DFT results

At the r²SCAN shifted to the HSE06 gap level, Ag2Al2GeO6 (C2/m) shows an onset of direct absorption at 1 per μm of 4.75 eV, a computed onset above band gap of 1.75 eV, an onset of direct absorption at 10 per μm of 5.43 eV, a direct absorption at 589 nm of 0.00 per μm and an efficiency of an ideal solar cell 0.5 μm thick by direct absorption of 0.1 %.
According to r²SCAN+rVV10, BaYAgS3 (C2/m) has a bulk over shear modulus of 2.05, a longitudinal sound speed of 4.65 km/s, a transverse sound speed of 2.53 km/s, a mean sound speed of 2.82 km/s, a Debye temperature of 289 K and a minimum lattice thermal conductivity of 0.64 W/(m K).
According to r²SCAN+rVV10, Ca12Bi4PN3 (Im-3m) has an energy above hull of 30 meV/atom, a cohesive energy of 3.95 eV/atom, a density of 4.64 g/cm³ and a formation energy with spin-orbit coupling of -1.199 eV/atom.
According to DFT-r2SCAN, YPtAl3 (P21/m) has a formation energy of -0.87 eV per atom.
At the DFT-r2SCAN level, HfPdGa2 (P4/mmm) shows an electrons per atom (filled shells, Hf 5d) of 3.2, a band centre from the Fermi level (filled shells, Hf 5d) of -2.63 eV, an electrons per atom (filled shells, Pd 4d) of 9.2, a band centre from the Fermi level (filled shells, Pd 4d) of -3.52 eV, an electrons per atom (filled shells, Ga 4s) of 1.1 and a band centre from the Fermi level (filled shells, Ga 4s) of -6.68 eV.
At the r²SCAN+rVV10 level, La6As5Se (C2/m) shows an elastic constant (C46) of 20.2 GPa.
According to DFT-r2SCAN, YNbSi (I4/mmm) has an absorption of a small sphere in water (400 to 700 nm) of 15 μm²/μm³ and an absorption of a small sphere in water (700 to 1350 nm) of 6.5 μm²/μm³.
At the DFT-HSE06 level, AlNb4Te8 (R3m) shows a computed least direct gap of 0.86 eV.
At the r²SCAN+rVV10 level, Rb2CrU2S6 (C2/m) shows a formation energy of -1.56 eV per atom.
At the r²SCAN+SOC level, Rb3La2AcTe6 (C2/m) shows a r2SCAN gap with the coupling of 1.80 eV.
At the r²SCAN+U level, FeCrTeO6 (P42nm) shows a bulk modulus of 212 GPa.
According to DFT-r2SCAN, EuSi2 (P6/mmm) has a reflectance (450 nm) of 45 %, a reflectance (550 nm) of 66 %, a reflectance (633 nm) of 71 % and a reflectance (650 nm) of 72 %.
At the DFT-r2SCAN level, K3PuNb2O9 (P-3m1) shows an electron density of states mass of 25 m_e, an effective density of conduction states at 300 K of 3.2e+21 per cm³, a distance to the next conduction band of its spin of 0.38 eV, a hole mass of 5.7 m_e, a hole density of states mass of 7.0 m_e and an effective density of valence states at 300 K of 4.7e+20 per cm³.
At the r²SCAN+U level, LiAc2MoO6 (P21/c) shows an electron effective mass of 3.50 electron masses.
At the DFT-r2SCAN level, CaPdPtGa2 (I-4m2) (remark: metallic, and in good metals electrons carry most of the heat) shows an electronic thermal conductivity by Wiedemann Franz at 300 K of 33 W/(m K), a bulk over shear modulus of 3.43, a longitudinal sound speed of 3.86 km/s, a transverse sound speed of 1.77 km/s, a mean sound speed of 1.99 km/s, a Debye temperature of 224 K and a minimum lattice thermal conductivity of 0.59 W/(m K).
According to DFT-r2SCAN, La8AgZn2 (C2/m) has a width of hyperbolic range of 0.00 eV and a mean interband ε2 from 800 to 2500 nm of 54.
At the DFT-r2SCAN level, AcGaRuO6 (P-31c) shows a magnetic moment of 0.00 μB per atom.
At the DFT-r2SCAN level, Hf4RhN2 (Cmcm) shows a width of hyperbolic range of 0.00 eV and a mean interband ε2 from 800 to 2500 nm of 32.
At the DFT-r2SCAN level, Ba2Ag4Ga3Ge (P-4m2) shows an electrons per atom (filled shells, Ga 4p) of 2.5, a band centre from the Fermi level (filled shells, Ga 4p) of -2.22 eV, an electrons per atom (filled shells, Ge 4s) of 1.7, a band centre from the Fermi level (filled shells, Ge 4s) of -8.07 eV, an electrons per atom (filled shells, Ge 4p) of 3.2 and a band centre from the Fermi level (filled shells, Ge 4p) of -2.26 eV.
At the r²SCAN+rVV10 level, C10H9N3O4 (P-1) shows a mean Bader basin volume (C) of 9.9 Å³, a mean Bader basin volume (H) of 4.7 Å³, a mean Bader basin volume (O) of 15.6 Å³ and a mean Bader basin volume (N) of 10.9 Å³.
At the DFT-r2SCAN level, Rb2CrAgH6 (P-3m1) shows a volume of 16.5 Å³ per atom.
At the DFT-r2SCAN level, AgSb2As (P4mm) shows an electrons per atom (filled shells, Ag 4d) of 9.8, a band centre from the Fermi level (filled shells, Ag 4d) of -5.02 eV, an electrons per atom (filled shells, Sb 5s) of 1.8, a band centre from the Fermi level (filled shells, Sb 5s) of -8.98 eV, an electrons per atom (filled shells, Sb 5p) of 3.2 and a band centre from the Fermi level (filled shells, Sb 5p) of -3.05 eV.
According to r²SCAN+U, PbVWO6 (C2) has a magnetisation of 0.095 T.
At the r²SCAN+rVV10 level, Rb4AuBr7 (C2/m) shows an interband ε2 (3 eV) of 0.26 and an interband ε2 (5 eV) of 0.32.